Simulation summary

r²SCAN predicts that NiRhZnGa (No. 47) has a states at the Fermi level per eV per atom of its element (Ni 3d) of 0.24, a states at the Fermi level per eV per atom of its element (Rh 4d) of 0.33, a states at the Fermi level per eV per atom of its element (Zn 3d) of 0.008, a states at the Fermi level per eV per atom of its element (Ga 4s) of 0.049 and a states at the Fermi level per eV per atom of its element (Ga 4p) of 0.18.

r2SCAN+rVV10 shifted to the HSE06 gap gives C₅H₁₂N₂O₃ (No. 13) a refractive index at 589 nm (at 39° from c) of 1.53, a refractive index at 589 nm (at 32° from a) of 1.58 and a refractive index at 589 nm (along b) of 1.61.

r²SCAN gives Zr₄NbZn₅ (No. 123) a calculated band gap of 0.00 eV.

r²SCAN gives Sc₂W₃O₁₂ (No. 13) a bulk modulus of 132 GPa.